First-principles data

## polar o-Hf0.5Zr0.5O2 with 6.25% of the cations replaced by Sb and 1.56% of the O sites left vacant as compensation, σ = 0, Hf15Zr15Sb2O63 SQS (one configuration), monodomain, direction 1 = longest axis, direction 3 = +P defined from the fluorite structure
r2SCAN results
remark: not checked against measurements
elastic stiffness coefficient c44 (Voigt notation): 87 GPa
elastic stiffness coefficient c55 (Voigt notation): 81 GPa
elastic stiffness coefficient c66 (Voigt notation): 114 GPa

## polar orthorhombic (Pca21) ZrO2 with Tm on 18.8% of the cation sites and compensating vacancies on 4.69% of the O sites, stress-free, one quasi-random Zr26Tm6O61 cell, single domain, axis 1 the long one and 3 along the polarization as counted from fluorite
LDA results
remark: not checked against measurements; the polar phase is strongly distorted
elastic stiffness coefficient c44 (Voigt notation): 62 GPa
elastic stiffness coefficient c55 (Voigt notation): 63 GPa
elastic stiffness coefficient c66 (Voigt notation): 76 GPa

## polar o-ZrO2 with 6.25% of the cations replaced by Ga and 1.56% of the O sites left vacant as compensation, (001)-oriented film, ε = -2% (biaxial), one Zr30Ga2O63 special quasirandom structure, monodomain, x1 along the long cell axis, x3 along P referenced to fluorite
PBEsol results
remark: not checked against measurements
elastic stiffness coefficient c44 (Voigt notation): 68 GPa
elastic stiffness coefficient c55 (Voigt notation): 69 GPa
elastic stiffness coefficient c66 (Voigt notation): 113 GPa

## polar orthorhombic Hf0.5Zr0.5O2 whose cation sites are 12.5% Y and 6.25% Ti, with 3.12% of the O sites vacant to compensate, σ = 0, Hf13Zr13Y4Ti2O62 SQS (one configuration), monodomain, direction 1 = longest axis, direction 3 = +P defined from the fluorite structure
LDA results
remark: not checked against measurements; the polar phase is strongly distorted
elastic stiffness coefficient c44 (Voigt notation): 72 GPa
elastic stiffness coefficient c55 (Voigt notation): 66 GPa
elastic stiffness coefficient c66 (Voigt notation): 82 GPa

## polar o-HfO2 with 6.25% of the cations replaced by Y and 1.56% of the O sites left vacant as compensation, (001)-oriented film, ε = +1% (biaxial), one Hf30Y2O63 special quasirandom structure, monodomain, x1 along the long cell axis, x3 along P referenced to fluorite
r2SCAN results
remark: not checked against measurements
elastic stiffness coefficient c44 (Voigt notation): 87 GPa
elastic stiffness coefficient c55 (Voigt notation): 71 GPa
elastic stiffness coefficient c66 (Voigt notation): 110 GPa

## polar orthorhombic (Pca21) Hf0.5Zr0.5O2 with Y on 6.25% of the cation sites and Ta on 6.25% of the cation sites, σ = 0, Hf14Zr14Y2Ta2O64 SQS (one configuration), monodomain, direction 1 = longest axis, direction 3 = +P defined from the fluorite structure
PBEsol results
remark: not checked against measurements
elastic stiffness coefficient c44 (Voigt notation): 84 GPa
elastic stiffness coefficient c55 (Voigt notation): 85 GPa
elastic stiffness coefficient c66 (Voigt notation): 123 GPa

## FE o-phase HfO2 (Pca2_1) containing substitutional Al (12.5% of cations, filling adjacent bc cation planes in turn) and compensating O vacancies (3.12% of O sites), at zero stress, Hf28Al4O62 supercell without domain walls, tensor axes: 1 long axis, 3 along P (P = 0 in fluorite)
HSE06 results
remark: not checked against measurements; the polar phase is strongly distorted
elastic stiffness coefficient c44 (Voigt notation): 89 GPa
elastic stiffness coefficient c55 (Voigt notation): 23 GPa
elastic stiffness coefficient c66 (Voigt notation): 84 GPa

## polar orthorhombic ZrO2 whose cation sites are 6.25% La and 3.12% Ti, with 1.56% of the O sites vacant to compensate, σ = 0, Zr29La2TiO63 SQS (one configuration), monodomain, direction 1 = longest axis, direction 3 = +P defined from the fluorite structure
HSE06 results
remark: not checked against measurements
elastic stiffness coefficient c44 (Voigt notation): 78 GPa
elastic stiffness coefficient c55 (Voigt notation): 58 GPa
elastic stiffness coefficient c66 (Voigt notation): 96 GPa

## polar orthorhombic (Pca21) Hf0.5Zr0.5O2 with Y on 12.5% of the cation sites and Nb on 12.5% of the cation sites, σ = 0, Hf12Zr12Y4Nb4O64 SQS (one configuration), monodomain, direction 1 = longest axis, direction 3 = +P defined from the fluorite structure
r2SCAN results
remark: not checked against measurements
elastic stiffness coefficient c44 (Voigt notation): 83 GPa
elastic stiffness coefficient c55 (Voigt notation): 74 GPa
elastic stiffness coefficient c66 (Voigt notation): 115 GPa

## polar orthorhombic (Pca21) ZrO2 with Ga on 3.12% of the cation sites and Nb on 3.12% of the cation sites, σ = 0, Zr30GaNbO64 SQS (one configuration), monodomain, direction 1 = longest axis, direction 3 = +P defined from the fluorite structure
LDA results
remark: not checked against measurements
elastic stiffness coefficient c44 (Voigt notation): 82 GPa
elastic stiffness coefficient c55 (Voigt notation): 88 GPa
elastic stiffness coefficient c66 (Voigt notation): 123 GPa

## polar orthorhombic (Pca21) Hf0.5Zr0.5O2 with Gd on 6.25% of the cation sites and compensating vacancies on 1.56% of the O sites, (001) film at -1% biaxial strain, one quasi-random Hf15Zr15Gd2O63 cell, single domain, axis 1 the long one and 3 along the polarization as counted from fluorite
r2SCAN+rVV10 results
remark: not checked against measurements
elastic stiffness coefficient c44 (Voigt notation): 88 GPa
elastic stiffness coefficient c55 (Voigt notation): 87 GPa
elastic stiffness coefficient c66 (Voigt notation): 126 GPa

## polar Pca2₁ orthorhombic Hf0.5Zr0.5O2, (011)-oriented film, ε = 0% (biaxial), one Hf16Zr16O64 special quasirandom structure, monodomain, x1 along the long cell axis, x3 along P referenced to fluorite
PBEsol results
remark: not checked against measurements
elastic stiffness coefficient c44 (Voigt notation): 87 GPa
elastic stiffness coefficient c55 (Voigt notation): 89 GPa
elastic stiffness coefficient c66 (Voigt notation): 128 GPa

## Pca2₁ Hf0.5Zr0.5O2 with 3.12% Te on the cation sites, σ = 0, Zr16Hf15TeO64 SQS (one configuration), monodomain, direction 1 = longest axis, direction 3 = +P defined from the fluorite structure
PBEsol results
remark: not checked against measurements
elastic stiffness coefficient c44 (Voigt notation): 86 GPa
elastic stiffness coefficient c55 (Voigt notation): 88 GPa
elastic stiffness coefficient c66 (Voigt notation): 123 GPa

## Pca2₁ ZrO2 with 3.12% Sn on the cation sites, σ = 0, Zr31SnO64 SQS (one configuration), monodomain, direction 1 = longest axis, direction 3 = +P defined from the fluorite structure
r2SCAN+rVV10 results
remark: not checked against measurements
elastic stiffness coefficient c44 (Voigt notation): 88 GPa
elastic stiffness coefficient c55 (Voigt notation): 86 GPa
elastic stiffness coefficient c66 (Voigt notation): 125 GPa

## polar orthorhombic (Pca21) ZrO2 with Y on 3.12% of the cation sites and V on 3.12% of the cation sites, σ = 0, Zr30YVO64 SQS (one configuration), monodomain, direction 1 = longest axis, direction 3 = +P defined from the fluorite structure
PBEsol results
remark: not checked against measurements
elastic stiffness coefficient c44 (Voigt notation): 75 GPa
elastic stiffness coefficient c55 (Voigt notation): 72 GPa
elastic stiffness coefficient c66 (Voigt notation): 106 GPa

## polar o-Hf0.5Zr0.5O2 with 3.12% of the cations replaced by Zn and 1.56% of the O sites left vacant as compensation, σ = 0, Zr16Hf15ZnO63 SQS (one configuration), monodomain, direction 1 = longest axis, direction 3 = +P defined from the fluorite structure
HSE06 results
remark: not checked against measurements
elastic stiffness coefficient c44 (Voigt notation): 86 GPa
elastic stiffness coefficient c55 (Voigt notation): 78 GPa
elastic stiffness coefficient c66 (Voigt notation): 117 GPa